Computed values

compound; symmetry; system; theory; remark; result; measured
orthorhombic intermetallic ScZrGa2; Pmmm; -; DFT (PBEsol); -; "lattice constant a 3.046 Å; lattice constant b 3.923 Å; lattice constant c 6.060 Å; density 6.319 g/cm³; mean distance to the nearest neighbour 2.905 Å; shortest distance between two atoms 2.901 Å"; -
GaBN2; P3m1; (11-20) surface, 7.2 Å film; r2SCAN+rVV10; doubtful: it includes the strain energy of another functional's geometry; surface energy 0.96 J/m2; -
CaMg2CdN2I2; Cmm2; -; DFT (PBEsol); -; energy of mixing from Mg3CdN2I2 and Ca3CdN2I2 in the Cmm2 structure -5.505 meV/atom; -
hexagonal indium telluride (InTe); P-6m2; isolated sheet, 3 layers thick; HSE06@PBE; -; electron affinity 3.88 eV; -
tetragonal ZrOSe; P4/nmm; -; r2SCAN meta-GGA; -; volume 15.0 Å³/atom; -
monoclinic tungsten niobium carbide (W2NbC3); Cm; -; r2SCAN meta-GGA; -; density of states within about 0.4 eV of the Fermi level 0.350 states/eV per atom; -
orthorhombic ordered Sn0.5Si0.5O2; Cmmm; neutral V(Si) center, +1.5% biaxial strain in the (001) plane ({001} in the parent tetragonal cell), 24-atom supercell; DFT-LDA; doubtful; net spin moment of the cell 3.979 μB; -
tetragonal tantalum niobium boride (Ta2NbB2); P4/mbm; -; DFT-LDA; -; density of states within about 0.4 eV of the Fermi level 0.301 states/eV per atom; -
tetragonal NaYAsBr; P4/mmm; -; DFT (PBEsol); -; density of states within about 0.4 eV of the Fermi level 0.036 states/eV per atom; -
YAl2InN4; P2/m; -; HSE06@PBE; -; calculated band gap 2.59 eV; -
orthorhombic intermetallic Mo2Fe; Fmmm; (001) surface, slab thickness = 19.3 Å; DFT (PBE); -; "mean distance to the nearest neighbour 2.590 Å; distance between the film's outermost nuclei 16.95 Å; shortest distance between two atoms 2.568 Å"; -
monoclinic MgSc2GeO6; P2_1/c; (010) surface, slab thickness = 10.6 Å; DFT (PBEsol); -; surface energy 1.50 J/m2; -
rhombohedral sodium lanthanum telluride (NaLaTe2); R-3m; (10-10) surface, slab thickness = 7.9 Å; HSE06@PBE; -; calculated band gap 2.60 eV; -
lutetium oxide (Lu2O3); -; slab model of the (0001) surface, t ≈ 12 Å, outermost O atoms replaced with S; DFT (PBE); -; "mean distance to the nearest neighbour 2.362 Å; height between the outermost atoms 11.53 Å; distance from a replaced site to the nearest atom of the rest of the film 2.507 Å"; -
Pt3Zn3Ge2; Pm; Mg substituting for Zn (next to 5 Pt and 1 Zn), 1 in 12; r2SCAN meta-GGA; doubtful: it includes the strain energy of another functional's geometry; substitution energy -0.47 eV; -
monoclinic TaSSe; P2_1/m; isolated sheet, 1L; PBE+D3(BJ); -; formation energy -0.86 eV/atom; -
Pt3TeS3Se2; Cm; neutral Se-on-S antisite (site 2 of 3), 27-atom cell, from the pure elements; PET-OMat-S (machine-learned potential); doubtful: it includes the strain energy of another functional's geometry; formation energy -0.01 eV; -
trigonal platinum palladium nickel silicide (PtPdNi2Si2); P3m1; (11-20) surface, slab thickness = 5.8 Å; r2SCAN meta-GGA; -; density of states within about 0.2 eV of the Fermi level 0.494 states/eV per atom; -
orthorhombic ordered Sn0.25Si0.75O2; Immm; neutral V(Si) center (4-fold site), 36-atom supercell; DFT (PBE); doubtful: the moment doesn't fit the electron count, so bands are partly filled on this k-mesh; "calculated widest gap near the Fermi level 2.706 eV; calculated gap between filled and empty levels 0.000 eV"; -
trigonal ordered Mg0.5Cd0.5Te; P3m1; Sb(Te) center (next to 3 Cd and 1 Mg), substituted fraction x = 1/18; PET-OMat-S (machine-learned potential); -; substitution energy 1.35 eV; -
β-Si3N4; -; C(N) center (site 1 of 2), 3.12% C substitution; PBE+D3(BJ); -; "net spin moment of the cell 1 μB; largest spin moment on one atom 0.772 μB"; -
trigonal In5GaSe5S; P3m1; neutral V(Se) center (site 2 of 5), 36-atom supercell; PBE+D3(BJ); -; "mean outward shift of the defect site's first shell of neighbours 0.125 Å; largest shift of a host atom 0.962 Å"; -
TiO2-B; -; (100) surface, slab thickness = 11.6 Å; PBE+U; -; electron affinity 4.29 eV; TiO2 (phase not stated): electron affinity 4.2 eV (approximate, solar cell photoanode)
monoclinic TlInHfZrO6; Cm; -; DFT (PBEsol); -; "hole mass (harmonic mean over directions) 1.797 m_e; energy of mixing from TlInZr2O6 and TlInHf2O6 in the Amm2 structure -0.176 meV/atom"; -
trigonal In2CS; P3m1; +1% biaxial strain in the (0001) plane, indexed on the ordered cell; HSE06 hybrid DFT; -; "calculated widest gap near the Fermi level 0.465 eV; calculated gap between filled and empty levels 0.465 eV"; -
tetragonal KLi2PS4; I-42m; (100) surface, slab thickness = 13.0 Å; DFT (PBEsol); doubtful: it includes the strain energy of another functional's geometry; surface energy 0.34 J/m2; -
MnSnO3; R3c; -; rigid-ion Morse (force field); not the ground state; "elastic constant C44 99.32 GPa; highest zone-centre vibration of the computed cell 798.9 cm⁻¹; Poisson's ratio (Hill average) 0.270; longitudinal speed of sound in a polycrystal 6.783 km/s; transverse speed of sound in a polycrystal 3.807 km/s; elastic Debye temperature 553.9 K"; -
monoclinic ordered Na0.25Li0.75H2N; C2; -; DFT (PBEsol); -; "mean electronic relative permittivity 2.690; long-wavelength refractive index (mean over directions) 1.640"; -
orthorhombic ordered Sn0.125Si0.375Ge0.5; Amm2; neutral V(Sn) center, 32-atom supercell; DFT (PBE); -; calculated gap between filled and empty levels 0.000 eV; -
hexagonal TaMoS2Se2; P-6m2; As(S) center, substituted fraction x = 1/8; DFT-LDA; doubtful: it includes the strain energy of another functional's geometry; substitution energy 2.38 eV; -
tetragonal strontium zinc nitride (Sr2ZnN2); I4/mmm; -; optB88-vdW; -; calculated band gap 0.73 eV; -
rhombohedral GeSb2Se4; R-3m; (11-20) surface, slab thickness = 9.7 Å; r2SCAN meta-GGA; -; density of states within about 0.2 eV of the Fermi level 0.267 states/eV per atom; -